C (space group Fd-3m), As on C's site next to interstitial C, in its lowest form at each charge
functional: HSE
relaxation volume (charge state -1, electron reservoir at the VBM): 20.9 Å3
relaxation volume in charge state -1 with the Fermi level at the conduction band minimum: 20.0 Å3
lower bound over defect orientations of the formation energy change per unit tensile biaxial strain in the (001) plane, charge -1, Fermi level at VBM: -1321 meV/%
maximum dE_f/dε over defect orientations for biaxial tensile strain in the (001) plane, q = -1, EF at the VBM: -592 meV/%
lowest slope of formation energy vs. tensile strain among defect orientations, uniaxial stress along [110], charge -1, Fermi level at the valence band maximum: -727 meV/%
maximum strain derivative of the defect formation energy over orientations, uniaxial tension along [110], charge state -1, Fermi level at the VBM: -251 meV/%

corundum (Al2O3), Al-site Ca adjacent to Al-site Ge, ground-state structure at each charge state q
functional: DD-r2SCAN
remark: not checked against measurements
relaxation volume (charge state +2, electron reservoir at the VBM): 14.8 Å3
relaxation volume in charge state +2 with the Fermi level at the conduction band minimum: 30.9 Å3

rutile SnO2 (space group P4_2/mnm), O-site N adjacent to Sn-site Nb, ground-state structure at each charge state q
functional: DD-r2SCAN
remark: not checked against measurements
defect relaxation volume for q = 0: 0.5 Å3
strain derivative of the formation energy in charge state 0 under tensile biaxial strain in the (001) plane: -23 meV/%
dE_f/dε (uniaxial stress ∥ [100], tensile ε > 0, q = 0): -5 meV/%

BN (space group F-43m), Mg on B's site next to interstitial H, in its lowest form at each charge
functional: HSE
remark: not checked against measurements
defect relaxation volume for q = 0: 12.1 Å3
strain derivative of the formation energy in charge state 0 under tensile biaxial strain in the (001) plane: -477 meV/%
strain derivative of the defect formation energy for uniaxial stress along [110] (tensile strain positive), charge state 0, minimum over defect orientations: -260 meV/%
strain sensitivity of the defect formation energy under [110] uniaxial tensile stress, signed maximum over orientations (q = 0): -221 meV/%

4H-SiC, Si-site Ti adjacent to a N interstitial, ground-state structure at each charge state q
functional: DD-r2SCAN
remark: not checked against measurements
relaxation volume (charge state -1, electron reservoir at the VBM): 16.8 Å3
relaxation volume in charge state -1 with the Fermi level at the conduction band minimum: 16.3 Å3
change in formation energy per unit tensile biaxial strain in the (001) plane for charge state -1 with the Fermi level at the valence band maximum: -252 meV/%
lowest slope of formation energy vs. tensile strain among defect orientations, uniaxial stress along [100], charge -1, Fermi level at the valence band maximum: -127 meV/%
maximum strain derivative of the defect formation energy over orientations, uniaxial tension along [100], charge state -1, Fermi level at the VBM: -47 meV/%

MgO (space group Fm-3m), Mg-site Al adjacent to Mg-site Ga, ground-state structure at each charge state q
functional: DD-r2SCAN
remark: not checked against measurements
defect relaxation volume for q = 0: 9.9 Å3
lowest (most negative or least positive) strain derivative of the formation energy among defect orientations, (001) biaxial tension, q = 0: -160 meV/%
largest (most positive or least negative) strain derivative of the formation energy among defect orientations, (001) biaxial tension, q = 0: -155 meV/%
strain derivative of the defect formation energy for uniaxial stress along [110] (tensile strain positive), charge state 0, minimum over defect orientations: -108 meV/%
strain sensitivity of the defect formation energy under [110] uniaxial tensile stress, signed maximum over orientations (q = 0): -42 meV/%

zinc-blende SiGe, Si-site W, ordered phase of the alloy, minimum-energy defect configuration at each q
functional: r²SCAN
remark: the same atoms are lower as another defect; the spin is unsure; not checked against measurements
relaxation volume (charge state -1, electron reservoir at the VBM): 6.2 Å3
relaxation volume in charge state -1 with the Fermi level at the conduction band minimum: 9.0 Å3
lower bound over defect orientations of the formation energy change per unit tensile biaxial strain in the (001) plane, charge -1, Fermi level at VBM: -56 meV/%
maximum dE_f/dε over defect orientations for biaxial tensile strain in the (001) plane, q = -1, EF at the VBM: -15 meV/%
lowest slope of formation energy vs. tensile strain among defect orientations, uniaxial stress along [110], charge -1, Fermi level at the valence band maximum: -27 meV/%
maximum strain derivative of the defect formation energy over orientations, uniaxial tension along [110], charge state -1, Fermi level at the VBM: -7 meV/%

monoclinic HfO2 (space group P21/c), F on O's site next to La on Hf's site, in its lowest form at each charge
functional: HSE
remark: not checked against measurements
defect relaxation volume for q = 0: 14.5 Å3
strain derivative of the formation energy in charge state 0 under tensile biaxial strain in the (001) plane: -266 meV/%
dE_f/dε (uniaxial stress ∥ [100], tensile ε > 0, q = 0): -99 meV/%